DFT results

crystal	space group	system	functional	remark	result
La6GeSe5	C2/m	P substituting for Se (site 3 of 3), 1 in 15	r²SCAN	-	lattice constant a 7.525 Å; b 13.03 Å; unit-cell edge length c 7.522 Å; mean dopant–neighbour distance over the 6 closest atoms 2.996 Å; atomic volume change ΔΩ/Ω0 -0.136 %
A15 Ta3Au	Pm-3n	Ru on the Au site, 1 out of 8	r²SCAN	-	lattice constant a 5.200 Å; mean dopant–neighbour distance over the 12 closest atoms 2.862 Å; atomic volume change ΔΩ/Ω0 -0.523 %
C1 N7 Nb3 Ti5	Cm	Mo on the Nb site (site 2 of 2), 1 out of 6	r²SCAN	-	lattice constant a 6.064 Å; b 8.633 Å; unit-cell edge length c 6.120 Å; mean dopant–neighbour distance over the 6 closest atoms 2.193 Å; atomic volume change ΔΩ/Ω0 -0.391 %
Cu1 O3 Si1	Pmma	vanadium on the Cu site, doped with 12.5% vanadium	r2SCAN+D3(BJ)	not the ground state	lattice constant a 8.811 Å; b 2.839 Å; unit-cell edge length c 4.526 Å; mean dopant–neighbour distance over the 4 closest atoms 1.931 Å; atomic volume change ΔΩ/Ω0 0.176 %
Au1 In1 Pt6	P4/mmm	-	r²SCAN	-	lattice constant a 3.991 Å; unit-cell edge length c 8.054 Å
Cr1 Mn1 V3	C2/c	Cu on the Mn site, 1 out of 6	r²SCAN	-	lattice constant a 4.090 Å; b 14.60 Å; unit-cell edge length c 4.085 Å; mean dopant–neighbour distance over the 8 closest atoms 2.543 Å; atomic volume change ΔΩ/Ω0 0.595 %
Ag2GeSTe2	Cmc21	-	HSE	-	lattice constant a 13.30 Å; b 7.448 Å; unit-cell edge length c 6.826 Å; mass per unit volume 5.654 g/cm3; mean nearest-neighbor separation 2.478 Å; min. internuclear distance 2.312 Å
Ag1 Sr4	R-3m	-	GGA-PBEsol	-	lattice constant a 8.721 Å; unit-cell edge length c 10.67 Å